First-principles data

With GGA-PBEsol, we obtain for ZrVB₂ (space group #123) a lowest optical phonon frequency at Γ (imaginary shown as negative) of 202.8 cm⁻¹, a 300 K lattice-scattering resistivity in the basal plane of 9.645 uOhm cm, a c-axis ρe-ph at 300 K of 9.671 uOhm cm, a λe-ph of 0.332 and an electronic mean free path ℓ at 300 K of 10.23 nm. With GGA-PBEsol, we obtain for AlZrCSi (space group P4/mmm) a lowest optical phonon frequency at Γ (imaginary shown as negative) of -274.1 cm⁻¹.